Relaxed structures from a DFT study of interstitial Li in Mg3CdTe4 (P-43m)

They can include metastable forms and reference structures, such as a clean host or a free molecule. Learned potentials proposed many of the starting structures, and made any amorphous part.

A periodic cell (Cd6LiMg18Te24, charge +1), relaxed in r2SCAN+rVV10:
49
Lattice="6.4584 -6.4584 6.4584 6.4584 -6.4584 -6.4584 6.4584 12.9167 0" pbc="T T T"
Te 8.121 -4.84 -4.842
Te 11.293 -1.621 -4.811
Te 8.086 1.632 -4.807
Te 11.269 4.808 -4.813
Mg 6.445 -3.219 -3.219
Mg 12.921 -3.22 -3.226
Mg 9.699 0.016 -3.227
Mg 12.905 3.214 -3.225
Mg 9.665 6.435 -3.227
Mg 9.686 -6.459 -3.125
Te 8.111 -1.65 -1.657
Te 11.299 8.061 -1.663
Te 11.294 -4.804 -1.618
Te 1.657 -1.634 -1.624
Te 14.545 -1.64 -1.621
Te 4.789 1.616 -1.628
Te 11.283 1.63 -1.62
Te 8.087 4.804 -1.618
Te 14.54 4.793 -1.624
Cd 12.925 -6.443 0.004
Mg 9.699 -3.217 0.008
Mg 16.13 -3.233 0.006
Li 3.231 -0.007 -0.013
Cd 6.54 -0.006 -0.009
Cd 12.916 -0.003 0.01
Cd 19.291 -0.007 -0.002
Mg 9.7 3.228 0.007
Mg 16.134 3.213 0.01
Mg 3.228 3.332 -0.006
Cd 12.908 6.431 -0.003
Cd 6.459 6.456 -0.008
Mg 9.692 9.576 -0.003
Te 11.298 -8.111 1.612
Te 8.068 -4.809 1.603
Te 4.795 -1.625 1.622
Te 8.093 1.645 1.64
Te 11.281 4.827 1.649
Te 11.279 -1.635 1.65
Te 14.552 1.63 1.651
Te 8.082 8.074 1.652
Mg 9.675 -6.464 3.125
Mg 6.473 -3.243 3.243
Mg 12.93 -3.211 3.217
Mg 9.701 0.019 3.225
Mg 12.89 3.201 3.213
Mg 9.673 6.441 3.239
Te 8.078 -1.608 4.799
Te 11.28 1.641 4.839
Te 11.268 8.105 4.809

A periodic cell (Cd6LiMg18Te24, charge -1), relaxed in r2SCAN+rVV10:
49
Lattice="6.4584 -6.4584 6.4584 6.4584 -6.4584 -6.4584 6.4584 12.9167 0" pbc="T T T"
Te 8.051 -4.807 -4.814
Te 11.251 -1.584 -4.801
Te 8.051 1.753 -4.78
Te 11.233 4.883 -4.829
Mg 6.43 -3.182 -3.251
Mg 9.645 -6.417 -3.199
Mg 12.862 -3.174 -3.187
Mg 9.625 0.042 -3.245
Mg 12.849 3.265 -3.241
Mg 9.649 6.525 -3.229
Te 7.994 -1.54 -1.702
Te 4.691 1.776 -1.685
Te 11.259 -11.218 -1.64
Te 4.777 -4.765 -1.631
Te 11.219 -4.764 -1.585
Te 14.534 -1.569 -1.639
Te 11.216 1.696 -1.633
Te 14.489 4.838 -1.649
Te 8.065 4.892 -1.635
Li 6.195 0.197 -0.146
Cd 12.885 -12.872 -0.012
Mg 9.661 -9.621 -0.009
Mg 16.1 -3.174 0.001
Mg 9.607 -3.143 0.018
Cd 12.927 0.102 -0.026
Mg 3.172 3.293 0.037
Mg 9.601 3.267 0.026
Cd 6.395 6.487 -0.011
Cd 12.839 6.452 -0.025
Mg 9.621 9.72 0.031
Cd 12.843 -6.365 0.114
Cd 7.833 -1.382 1.44
Te 8.022 -4.887 1.608
Te 4.694 -1.557 1.611
Te 11.323 -1.517 1.607
Te 14.532 1.722 1.643
Te 7.936 1.752 1.595
Te 11.213 4.852 1.641
Te 8.021 8.114 1.642
Te 11.194 -8.044 1.677
Mg 6.44 -3.147 3.206
Mg 9.571 0.056 3.204
Mg 12.844 3.264 3.235
Mg 9.659 6.522 3.23
Mg 9.619 -6.401 3.269
Mg 12.838 -3.134 3.253
Te 11.209 1.665 4.821
Te 14.487 4.833 4.827
Te 8.006 -1.54 4.96

A periodic cell (Cd6LiMg18Te24, atomic moments summing to 0.5 μB), relaxed in r2SCAN+rVV10:
49
Lattice="6.4584 -6.4584 6.4584 6.4584 -6.4584 -6.4584 6.4584 12.9167 0" pbc="T T T"
Cd 6.435 -6.424 -6.423
Te 8.053 -4.759 -4.813
Te 11.216 -1.582 -4.811
Te 11.231 4.876 -4.803
Mg 9.642 -6.416 -3.233
Mg 6.409 -3.181 -3.211
Mg 12.86 -3.183 -3.235
Mg 9.626 0.054 -3.211
Mg 12.876 3.281 -3.229
Mg 9.623 6.499 -3.216
Te 4.688 1.777 -1.702
Te 8.053 -8.048 -1.633
Te 11.267 -4.811 -1.642
Te 14.498 -1.603 -1.635
Te 7.989 -1.535 -1.613
Te 17.658 1.639 -1.574
Te 11.233 1.699 -1.644
Te 8.034 4.86 -1.627
Te 11.219 8.137 -1.641
Li 6.184 0.238 -0.175
Mg 9.675 -3.211 -0.085
Mg 9.63 -9.627 0.029
Mg 3.188 -3.184 0.002
Mg 16.085 -3.165 0.031
Cd 12.887 0.078 -0.026
Mg 3.16 3.306 -0.018
Mg 9.627 3.257 0.005
Cd 6.43 6.487 0.035
Cd 12.837 6.481 -0.022
Cd 12.867 -6.411 0.067
Cd 7.811 -1.36 1.426
Te 8.002 -4.766 1.594
Te 4.777 -1.56 1.609
Te 11.214 -1.527 1.601
Te 7.984 1.673 1.598
Te 11.222 4.856 1.639
Te 8.06 8.143 1.65
Te 11.209 -8.038 1.672
Te 14.489 -4.744 1.667
Te 14.499 1.688 1.653
Mg 9.614 -6.358 3.225
Mg 12.815 -3.142 3.222
Mg 12.878 3.296 3.242
Mg 9.634 6.49 3.234
Mg 6.319 -3.234 3.287
Mg 9.676 0.16 3.287
Te 8.057 -8.03 4.828
Te 8.008 -1.547 4.822
Te 11.274 1.723 4.888

A periodic cell (Cd6LiMg18Te24, charge +1), relaxed in r2SCAN+rVV10:
49
Lattice="6.4584 -6.4584 6.4584 6.4584 -6.4584 -6.4584 6.4584 12.9167 0" pbc="T T T"
Te 8.093 -4.818 -4.826
Te 11.28 -1.639 -4.828
Te 11.281 4.832 -4.804
Mg 9.683 -6.532 -3.232
Mg 6.382 -3.221 -3.232
Li 9.697 -3.242 -3.23
Mg 9.693 0.078 -3.237
Mg 12.914 3.228 -3.227
Mg 9.678 6.464 -3.222
Te 4.835 1.624 -1.657
Te 11.281 -11.263 -1.628
Te 11.284 -4.823 -1.64
Te 1.644 -1.643 -1.628
Te 8.1 -1.632 -1.644
Te 14.566 -1.621 -1.624
Te 11.293 1.641 -1.623
Te 8.099 4.806 -1.63
Te 14.54 4.811 -1.627
Te 11.274 8.086 -1.626
Mg 3.227 3.229 -0.075
Cd 12.963 -6.503 0.043
Mg 16.16 -3.209 0.001
Cd 6.42 0.037 0.041
Cd 12.932 0.011 0.004
Mg 9.708 3.239 0.004
Mg 16.125 3.218 0.005
Cd 12.905 6.444 -0.002
Cd 6.513 6.501 -0.049
Mg 9.675 9.666 0.003
Mg 9.687 -3.23 0.07
Te 11.252 -8.078 1.621
Te 8.078 -4.837 1.634
Te 14.542 -4.794 1.62
Te 4.828 -1.657 1.621
Te 11.296 -1.623 1.635
Te 8.116 1.627 1.621
Te 11.284 4.826 1.647
Te 14.548 1.637 1.652
Te 8.092 8.086 1.655
Mg 9.668 -6.456 3.23
Mg 6.457 -3.241 3.223
Mg 12.915 -3.214 3.228
Mg 9.706 0.003 3.225
Mg 6.536 3.234 3.228
Mg 12.913 3.23 3.235
Mg 9.701 6.46 3.236
Te 8.086 -1.623 4.794
Te 11.273 1.636 4.832
Cd 12.867 6.408 6.411

A periodic cell (Cd6LiMg18Te24, charge +1), relaxed in r2SCAN+rVV10:
49
Lattice="6.4584 -6.4584 6.4584 6.4584 -6.4584 -6.4584 6.4584 12.9167 0" pbc="T T T"
Te 11.26 4.837 -4.866
Te 8.096 -4.821 -4.828
Te 8.098 1.659 -4.84
Mg 6.459 -3.216 -3.258
Mg 12.988 3.259 -3.272
Mg 9.687 6.548 -3.261
Mg 9.713 -6.441 -3.245
Mg 9.694 -0.063 -3.25
Li 9.72 3.25 -3.245
Te 8.108 -8.067 -1.659
Te 4.836 -4.799 -1.656
Te 8.086 -1.633 -1.652
Te 14.544 -1.614 -1.693
Te 4.808 1.637 -1.653
Te 11.295 1.651 -1.669
Te 8.105 4.832 -1.659
Te 11.285 -4.792 -1.643
Cd 12.874 -6.486 -0.057
Mg 16.133 -3.223 -0.115
Mg 9.703 -9.653 -0.029
Cd 6.476 -6.432 -0.033
Mg 3.252 -3.207 -0.021
Mg 9.666 -3.228 -0.015
Cd 6.446 0.004 -0.032
Cd 12.97 -0.03 0.017
Mg 3.214 3.22 -0.024
Cd 6.428 6.506 0.018
Mg 9.695 3.233 0.051
Te 11.279 -8.072 1.63
Te 8.086 -4.81 1.624
Te 4.828 -1.62 1.62
Te 11.266 -1.613 1.596
Te 8.079 1.632 1.611
Te 14.543 1.681 1.595
Te 4.832 4.809 1.593
Te 11.294 4.858 1.607
Te 8.12 8.098 1.6
Mg 9.669 -6.448 3.21
Mg 6.46 -3.208 3.212
Mg 12.851 -3.214 3.21
Mg 9.672 0.004 3.198
Mg 6.455 3.226 3.198
Mg 12.904 3.256 3.2
Mg 9.711 6.481 3.208
Te 4.825 -4.804 4.81
Te 8.104 -1.621 4.81
Te 11.292 1.626 4.775
Te 14.552 4.812 4.803
Cd 6.511 -6.409 6.394

A periodic cell (Cd12LiMg36Te48, charge +1), relaxed in r2SCAN+rVV10:
97
Lattice="6.4584 12.9167 6.4584 6.4584 6.4584 -12.9167 -6.4584 12.9167 -6.4584" pbc="T T T"
Mg 3.231 19.372 -16.035
Te 4.8 14.568 -14.565
Te 1.614 17.724 -14.539
Mg 3.222 16.143 -12.897
Cd -0.005 19.375 -12.895
Cd 6.469 19.371 -12.9
Mg 3.226 22.608 -12.904
Cd 6.446 25.814 -12.923
Te 4.838 11.272 -11.306
Te 1.628 14.531 -11.271
Te -1.658 17.735 -11.274
Te 4.824 17.737 -11.283
Te 1.634 21.008 -11.28
Te 4.82 24.197 -11.279
Te 8.078 27.451 -11.274
Mg 6.45 9.703 -9.677
Mg 3.25 12.908 -9.696
Mg 6.459 16.146 -9.689
Mg 0.012 16.163 -9.709
Mg 3.222 19.363 -9.693
Mg 9.675 19.365 -9.697
Mg 6.452 22.597 -9.693
Mg 3.223 25.828 -9.691
Mg 9.686 25.819 -9.687
Mg 6.45 29.047 -9.682
Te 4.837 8.074 -8.108
Te 1.639 11.266 -8.112
Te 8.108 11.276 -8.106
Te -1.664 14.535 -8.09
Te 4.824 14.547 -8.103
Te 1.621 17.733 -8.083
Te 8.093 17.736 -8.095
Te 4.819 20.996 -8.107
Te 1.632 24.196 -8.1
Te 8.092 24.19 -8.102
Te 4.815 27.463 -8.096
Mg 3.252 9.684 -6.469
Li -3.228 12.913 -6.474
Cd 0.101 12.916 -6.468
Cd 6.458 12.913 -6.468
Mg 3.243 16.147 -6.469
Mg 9.67 16.137 -6.462
Mg -3.228 16.261 -6.464
Cd 0.007 19.4 -6.466
Cd 6.457 19.372 -6.472
Cd 12.816 19.374 -6.463
Mg 3.23 22.594 -6.486
Mg 9.678 22.604 -6.464
Cd 6.465 25.833 -6.479
Te 1.63 8.107 -4.847
Te -1.66 11.294 -4.845
Te 4.826 11.281 -4.833
Te -4.794 14.536 -4.842
Te 8.091 14.541 -4.828
Te 1.64 14.559 -4.822
Te 4.829 17.738 -4.837
Te 11.279 17.724 -4.819
Te -1.618 17.759 -4.815
Te 1.654 21.02 -4.82
Te 8.102 20.998 -4.836
Te 4.836 24.179 -4.847
Mg 3.223 25.827 -3.352
Mg -0.017 22.585 -3.256
Mg 6.467 22.588 -3.253
Mg 3.223 6.48 -3.236
Mg 0.016 9.674 -3.217
Mg 6.458 9.689 -3.236
Mg 3.24 12.91 -3.233
Mg 6.456 16.14 -3.241
Mg 0.007 16.154 -3.225
Mg 3.231 19.356 -3.246
Mg 9.679 19.37 -3.232
Te 1.614 4.84 -1.654
Te 4.839 20.992 -1.66
Te 4.821 8.1 -1.642
Te 1.631 11.289 -1.642
Te -1.619 14.565 -1.622
Te 4.817 14.555 -1.646
Te 1.638 17.742 -1.638
Te 8.093 17.734 -1.645
Te -1.626 21.021 -1.627
Te 1.657 24.206 -1.628
Cd -0.005 6.488 -0.005
Mg 3.229 9.687 -0.004
Cd 6.446 12.91 -0.029
Mg 3.228 16.142 -0.007
Mg 9.685 16.148 -0.016
Cd 6.469 19.359 -0.005
Mg 3.231 22.485 -0.007
Te 1.639 8.098 1.634
Te 4.83 11.288 1.631
Te 1.642 14.557 1.636
Te 8.073 14.562 1.612
Te 4.818 17.745 1.622
Mg 3.233 6.476 3.233
Mg 6.448 16.155 3.209
Te 4.818 14.559 4.803

A periodic cell (Cd12LiMg36Te48, charge -1), relaxed in r2SCAN+rVV10:
97
Lattice="6.4584 12.9167 6.4584 6.4584 6.4584 -12.9167 -6.4584 12.9167 -6.4584" pbc="T T T"
Te 1.625 21.034 -17.713
Mg 3.239 12.932 -16.132
Mg 0.002 16.16 -16.135
Mg 3.215 19.366 -16.145
Te 1.616 17.757 -14.534
Te 4.801 21.024 -14.54
Te 4.812 27.481 -14.543
Cd 6.466 6.479 -12.902
Mg 3.222 9.707 -12.896
Cd -0.007 12.942 -12.884
Cd 6.445 12.94 -12.924
Mg 3.225 16.158 -12.927
Cd -0.017 19.395 -12.921
Cd 6.424 19.411 -12.857
Mg 3.206 22.618 -12.91
Cd 6.451 25.842 -12.899
Te 4.823 11.312 -11.287
Te 1.637 14.587 -11.28
Te 8.08 14.557 -11.263
Te -1.626 17.759 -11.297
Te 4.784 17.753 -11.26
Te 1.626 21.016 -11.278
Te 4.805 24.204 -11.272
Te 8.081 27.463 -11.264
Te 8.081 21.048 -11.244
Mg 3.22 6.473 -9.669
Mg 0.004 9.704 -9.684
Mg 6.432 9.706 -9.685
Mg 3.205 12.922 -9.692
Mg 9.679 12.932 -9.687
Mg -3.23 12.954 -9.662
Mg -0.029 16.158 -9.678
Mg 6.443 16.164 -9.692
Mg 3.207 19.393 -9.676
Mg 9.682 19.391 -9.682
Mg 0.016 22.626 -9.684
Mg 6.453 22.639 -9.66
Mg 3.218 25.848 -9.678
Te 1.589 11.333 -8.152
Te 4.809 8.116 -8.083
Te 8.097 11.292 -8.113
Te -1.691 14.625 -8.129
Te 4.81 14.574 -8.1
Te 8.087 17.749 -8.097
Te 1.619 17.762 -8.094
Te 4.813 21.026 -8.085
Te 11.272 21.027 -8.085
Te 1.633 24.218 -8.073
Te 8.089 24.231 -8.067
Te 4.814 27.483 -8.086
Li -0.194 13.065 -6.599
Cd 6.499 12.962 -6.485
Mg -3.233 16.149 -6.453
Mg 9.693 16.178 -6.45
Cd -0.017 19.393 -6.46
Cd 6.453 19.38 -6.452
Mg 3.218 3.238 -6.438
Mg -3.239 9.693 -6.437
Mg 3.196 9.721 -6.444
Mg 3.194 16.151 -6.445
Mg 3.222 22.624 -6.445
Cd 1.429 11.483 -5.025
Te -1.711 11.323 -4.852
Te 1.558 14.621 -4.868
Te 1.629 7.973 -4.827
Te 4.931 11.316 -4.841
Te 8.112 14.587 -4.82
Te 4.814 17.747 -4.831
Te -1.65 17.766 -4.816
Te 11.284 17.762 -4.808
Te 1.627 21.021 -4.815
Te 8.085 21.007 -4.825
Te 4.804 24.211 -4.812
Mg 0.023 9.722 -3.258
Mg 3.172 12.912 -3.262
Mg 0.009 3.241 -3.219
Mg 3.228 6.419 -3.21
Mg 6.432 16.138 -3.234
Mg -0.011 16.159 -3.228
Mg 3.216 19.368 -3.226
Mg -0.003 22.618 -3.216
Te 8.085 17.715 -1.655
Te 1.611 4.836 -1.601
Te -1.629 8.12 -1.642
Te 4.802 8.124 -1.644
Te 4.792 14.547 -1.65
Te 1.617 17.751 -1.617
Te 4.81 21.007 -1.637
Te 1.629 24.207 -1.629
Te 1.611 11.307 -1.504
Mg 3.225 9.699 0.042
Cd 6.437 12.945 -0.005
Mg 3.215 16.14 -0.003
Cd 6.434 19.328 -0.011
Te 8.067 14.552 1.628
Te 4.795 17.719 1.647
Te 4.832 11.299 1.654

A periodic cell (Cd12LiMg36Te48, atomic moments summing to 0.5 μB), relaxed in r2SCAN+rVV10:
97
Lattice="6.4584 12.9167 6.4584 6.4584 6.4584 -12.9167 -6.4584 12.9167 -6.4584" pbc="T T T"
Te 1.636 17.746 -14.571
Te 4.804 21.027 -14.561
Te 4.764 14.527 -14.511
Cd -0.023 12.939 -12.918
Cd 6.441 12.917 -12.895
Mg 3.191 16.16 -12.901
Cd 0.012 19.38 -12.936
Cd 6.424 19.405 -12.903
Mg 3.213 22.621 -12.93
Te 4.799 11.287 -11.273
Te 1.604 14.57 -11.272
Te 8.079 14.571 -11.29
Te -1.651 17.788 -11.324
Te 4.796 17.756 -11.286
Te 1.618 21.03 -11.297
Te 8.079 21.031 -11.283
Te 4.81 24.211 -11.297
Mg -0.02 9.709 -9.691
Mg 6.472 9.703 -9.721
Mg 3.204 12.931 -9.686
Mg -3.245 12.967 -9.699
Mg -0.053 16.181 -9.703
Mg 6.443 16.167 -9.702
Mg 3.203 19.394 -9.692
Mg 9.675 19.392 -9.696
Mg 6.432 22.616 -9.692
Mg 3.219 25.848 -9.701
Mg 9.646 25.838 -9.692
Mg 6.447 29.076 -9.702
Te 4.855 8.075 -8.151
Te -1.706 14.636 -8.16
Te 1.581 11.33 -8.085
Te 8.088 11.299 -8.115
Te 4.809 14.575 -8.115
Te 1.608 17.759 -8.107
Te 8.076 17.76 -8.106
Te 4.798 21.025 -8.1
Te 11.265 21.031 -8.104
Te 1.617 24.22 -8.109
Te 8.062 24.207 -8.093
Te 4.807 27.488 -8.109
Mg 3.269 9.652 -6.557
Li -0.217 13.108 -6.645
Cd 6.47 12.956 -6.496
Mg -3.246 16.175 -6.498
Mg 3.2 16.153 -6.476
Mg 9.678 16.162 -6.48
Cd -0.024 19.401 -6.481
Cd 6.438 19.392 -6.47
Mg 3.212 22.627 -6.467
Mg 9.669 22.617 -6.463
Cd 1.401 11.514 -5.051
Te -1.63 11.315 -4.862
Te 4.821 11.317 -4.853
Te 1.581 14.548 -4.868
Te 11.278 17.75 -4.851
Te 1.612 8.098 -4.847
Te -4.814 14.565 -4.844
Te 8.088 14.574 -4.834
Te -1.648 17.758 -4.845
Te 4.798 17.75 -4.845
Te 1.616 21.029 -4.842
Te 8.069 21.027 -4.83
Te 4.8 24.22 -4.829
Mg 6.456 16.181 -3.256
Mg 3.204 19.384 -3.251
Mg 9.677 19.382 -3.268
Mg -0.013 3.251 -3.236
Mg 3.212 6.466 -3.24
Mg -0.094 9.637 -3.18
Mg 6.446 9.709 -3.246
Mg -3.228 12.924 -3.245
Mg 3.267 13.021 -3.185
Mg -0.021 16.154 -3.248
Mg -0.01 22.624 -3.242
Te 4.796 8.124 -1.663
Te 1.615 17.749 -1.651
Te 8.09 17.764 -1.657
Te -1.648 21.027 -1.655
Te 4.798 21.017 -1.659
Te 1.631 24.215 -1.654
Te 1.593 4.867 -1.639
Te 1.608 11.309 -1.633
Te 4.848 14.611 -1.608
Cd -0.002 0.02 -0.02
Mg 3.218 9.703 -0.003
Cd 6.462 12.93 0.004
Mg 3.204 16.18 0.006
Mg 9.675 16.166 -0.013
Cd -0.015 19.391 -0.016
Cd 6.425 19.372 -0.032
Mg 3.222 22.618 -0.015
Te 4.811 11.303 1.621
Te 8.069 14.579 1.614
Te 4.802 17.766 1.638
Te 1.622 21.024 1.62
Mg 3.225 6.475 3.208

A periodic cell (Cd6LiMg18Te24, charge +1), relaxed in r2SCAN+rVV10:
49
Lattice="6.4584 -6.4584 6.4584 6.4584 -6.4584 -6.4584 6.4584 12.9167 0" pbc="T T T"
Te 8.107 -4.843 -4.857
Te 8.084 1.609 -4.85
Te 11.302 -1.641 -4.831
Te 11.308 4.789 -4.745
Mg 13.045 3.05 -3.357
Mg 9.576 6.555 -3.407
Mg 9.669 -6.485 -3.27
Mg 6.478 -3.267 -3.262
Mg 9.677 -0.006 -3.262
Mg 12.874 -3.254 -3.193
Te 8.096 -1.655 -1.661
Te 11.261 1.687 -1.668
Te 8.197 4.805 -1.678
Te 14.484 4.797 -1.679
Li 11.372 4.902 -1.657
Te 11.299 7.984 -1.692
Te 11.243 -4.872 -1.632
Te 14.568 -1.671 -1.64
Te 4.846 1.652 -1.643
Mg 9.713 -9.674 -0.061
Cd 12.889 -0.023 -0.072
Cd 6.463 6.393 -0.066
Mg 9.717 9.646 -0.07
Cd 12.905 -6.489 -0.011
Mg 16.157 -3.252 0.023
Mg 9.712 -3.211 -0.019
Cd 6.421 -0.056 -0.038
Mg 3.24 3.23 -0.007
Cd 6.479 12.873 0.011
Cd 6.586 -6.366 0.091
Mg 9.553 3.083 0.082
Te 14.478 1.701 1.514
Te 11.279 4.789 1.512
Te 8.184 7.976 1.534
Te 11.275 -8.124 1.632
Te 4.799 -1.687 1.612
Te 11.307 -1.629 1.626
Te 8.161 -4.774 1.696
Te 8.001 1.536 1.7
Mg 12.95 -3.242 3.201
Mg 9.698 -0.036 3.247
Mg 12.887 3.229 3.197
Mg 9.719 6.388 3.211
Mg 9.725 -6.482 3.256
Mg 6.429 -3.235 3.252
Te 8.089 -1.657 4.824
Te 11.291 1.628 4.816
Te 14.544 4.786 4.8
Te 11.284 8.03 4.82

A periodic cell (Cd6LiMg18Te24, charge +1), relaxed in r2SCAN+rVV10 with forces of up to 0.15 eV/Å left:
49
Lattice="6.4584 -6.4584 6.4584 6.4584 -6.4584 -6.4584 6.4584 12.9167 0" pbc="T T T"
Te 8.189 -4.831 -4.829
Te 11.35 4.823 -4.83
Te 8.151 1.605 -4.729
Mg 6.519 -3.245 -3.264
Mg 9.949 -0.089 -3.316
Mg 12.98 3.231 -3.258
Mg 9.726 -6.457 -3.176
Mg 9.754 6.436 -3.236
Li 7.875 1.333 -1.807
Te 8.153 -1.573 -1.681
Te 4.964 1.61 -1.669
Te 8.147 4.732 -1.683
Te 8.143 -8.127 -1.622
Te 4.901 -4.84 -1.648
Te 11.376 -4.838 -1.62
Te 14.614 -1.674 -1.621
Te 1.72 -1.631 -1.634
Te 11.299 1.666 -1.642
Mg 9.738 -3.23 -0.051
Cd 13.003 0.035 -0.051
Cd 6.557 6.44 -0.063
Mg 9.74 -9.716 0.011
Cd 6.542 -6.452 -0.004
Cd 12.988 -6.493 0.033
Mg 16.212 -3.245 0.043
Cd 0.081 -0.011 0.007
Mg 3.306 3.194 -0.038
Mg 9.722 9.631 -0.026
Cd 6.383 -0.171 0.13
Mg 9.814 3.309 0.067
Te 11.255 -1.538 1.532
Te 8.131 1.612 1.534
Te 11.335 -8.117 1.63
Te 8.182 -4.81 1.621
Te 4.974 4.739 1.555
Te 8.142 8.051 1.633
Te 4.797 -1.743 1.726
Te 14.6 1.618 1.652
Te 11.381 4.86 1.68
Mg 12.847 -3.088 3.069
Mg 9.76 -6.473 3.204
Mg 9.709 0.035 3.223
Mg 6.553 3.187 3.225
Mg 6.546 -3.278 3.269
Mg 12.987 3.221 3.259
Mg 9.74 6.454 3.262
Te 4.888 -4.842 4.848
Te 8.171 -1.633 4.825
Te 11.324 1.625 4.832

A periodic cell (Cd6LiMg18Te24, charge -1), relaxed in r2SCAN+rVV10 with forces of up to 0.18 eV/Å left:
49
Lattice="6.4584 -6.4584 6.4584 6.4584 -6.4584 -6.4584 6.4584 12.9167 0" pbc="T T T"
Te 8.044 -4.856 -4.858
Te 11.226 -1.668 -4.752
Te 8.059 1.671 -4.745
Te 11.236 4.831 -4.748
Mg 12.892 -3.246 -3.152
Mg 9.668 0.038 -3.184
Mg 12.878 3.212 -3.163
Mg 9.591 -6.484 -3.126
Mg 9.589 6.424 -3.144
Mg 6.519 -3.349 -2.995
Te 11.321 -4.868 -1.576
Te 8.036 -1.468 -1.581
Te 4.778 1.612 -1.576
Te 11.233 1.643 -1.563
Te 17.631 1.638 -1.609
Te 14.51 4.682 -1.552
Te 7.99 4.775 -1.586
Te 14.475 -1.643 -1.525
Te 11.032 8.092 -1.512
Cd 7.642 -5.335 -1.183
Mg 9.458 -3.35 -0.079
Cd 19.276 0.024 -0.003
Mg 3.181 3.21 0.03
Cd 6.391 6.428 0.048
Mg 16.116 -3.229 0.065
Cd 6.393 0.034 0.12
Cd 12.803 -0.025 0.099
Mg 16.097 3.206 0.1
Mg 9.654 3.267 0.066
Mg 9.516 9.739 0.074
Cd 12.843 -6.462 0.176
Li 11.972 7.376 1.02
Te 11.133 -1.714 1.628
Te 4.772 -1.667 1.71
Te 14.473 1.593 1.7
Te 8.073 1.652 1.704
Te 11.245 4.853 1.654
Te 8.022 8.04 1.706
Te 11.282 -8.187 1.777
Te 8.02 -4.8 1.906
Mg 12.821 3.241 3.229
Mg 9.648 -6.523 3.315
Mg 12.805 -3.232 3.258
Mg 9.654 -0.017 3.267
Mg 9.612 6.375 3.307
Mg 6.438 -3.146 3.424
Te 11.238 1.625 4.876
Te 14.428 4.81 4.861
Te 8.069 -1.546 4.961

A periodic cell (Cd6LiMg18Te24, charge +1), relaxed in HSE06:
49
Lattice="6.4584 -6.4584 6.4584 6.4584 -6.4584 -6.4584 6.4584 12.9167 0" pbc="T T T"
Te 8.121 -4.84 -4.842
Te 11.293 -1.621 -4.811
Te 8.086 1.632 -4.807
Te 11.269 4.808 -4.813
Mg 6.445 -3.219 -3.219
Mg 12.921 -3.22 -3.226
Mg 9.699 0.016 -3.227
Mg 12.905 3.214 -3.225
Mg 9.665 6.435 -3.227
Mg 9.686 -6.459 -3.125
Te 8.111 -1.65 -1.657
Te 11.299 8.061 -1.663
Te 11.294 -4.804 -1.618
Te 1.657 -1.634 -1.624
Te 14.545 -1.64 -1.621
Te 4.789 1.616 -1.628
Te 11.283 1.63 -1.62
Te 8.087 4.804 -1.618
Te 14.54 4.793 -1.624
Cd 12.925 -6.443 0.004
Mg 9.699 -3.217 0.008
Mg 16.13 -3.233 0.006
Li 3.231 -0.007 -0.013
Cd 6.54 -0.006 -0.009
Cd 12.916 -0.003 0.01
Cd 19.291 -0.007 -0.002
Mg 9.7 3.228 0.007
Mg 16.134 3.213 0.01
Mg 3.228 3.332 -0.006
Cd 12.908 6.431 -0.003
Cd 6.459 6.456 -0.008
Mg 9.692 9.576 -0.003
Te 11.298 -8.111 1.612
Te 8.068 -4.809 1.603
Te 4.795 -1.625 1.622
Te 8.093 1.645 1.64
Te 11.281 4.827 1.649
Te 11.279 -1.635 1.65
Te 14.552 1.63 1.651
Te 8.082 8.074 1.652
Mg 9.675 -6.464 3.125
Mg 6.473 -3.243 3.243
Mg 12.93 -3.211 3.217
Mg 9.701 0.019 3.225
Mg 12.89 3.201 3.213
Mg 9.673 6.441 3.239
Te 8.078 -1.608 4.799
Te 11.28 1.641 4.839
Te 11.268 8.105 4.809

A periodic cell (Cd6LiMg18Te24, net moment 1 μB), relaxed in HSE06 with forces of up to 0.11 eV/Å left:
49
Lattice="6.4584 -6.4584 6.4584 6.4584 -6.4584 -6.4584 6.4584 12.9167 0" pbc="T T T"
Cd 6.435 -6.424 -6.423
Te 8.053 -4.759 -4.813
Te 11.216 -1.582 -4.811
Te 11.231 4.876 -4.803
Mg 9.642 -6.416 -3.233
Mg 6.409 -3.181 -3.211
Mg 12.86 -3.183 -3.235
Mg 9.626 0.054 -3.211
Mg 12.876 3.281 -3.229
Mg 9.623 6.499 -3.216
Te 4.688 1.777 -1.702
Te 8.053 -8.048 -1.633
Te 11.267 -4.811 -1.642
Te 14.498 -1.603 -1.635
Te 7.989 -1.535 -1.613
Te 17.658 1.639 -1.574
Te 11.233 1.699 -1.644
Te 8.034 4.86 -1.627
Te 11.219 8.137 -1.641
Li 6.184 0.238 -0.175
Mg 9.675 -3.211 -0.085
Mg 9.63 -9.627 0.029
Mg 3.188 -3.184 0.002
Mg 16.085 -3.165 0.031
Cd 12.887 0.078 -0.026
Mg 3.16 3.306 -0.018
Mg 9.627 3.257 0.005
Cd 6.43 6.487 0.035
Cd 12.837 6.481 -0.022
Cd 12.867 -6.411 0.067
Cd 7.811 -1.36 1.426
Te 8.002 -4.766 1.594
Te 4.777 -1.56 1.609
Te 11.214 -1.527 1.601
Te 7.984 1.673 1.598
Te 11.222 4.856 1.639
Te 8.06 8.143 1.65
Te 11.209 -8.038 1.672
Te 14.489 -4.744 1.667
Te 14.499 1.688 1.653
Mg 9.614 -6.358 3.225
Mg 12.815 -3.142 3.222
Mg 12.878 3.296 3.242
Mg 9.634 6.49 3.234
Mg 6.319 -3.234 3.287
Mg 9.676 0.16 3.287
Te 8.057 -8.03 4.828
Te 8.008 -1.547 4.822
Te 11.274 1.723 4.888
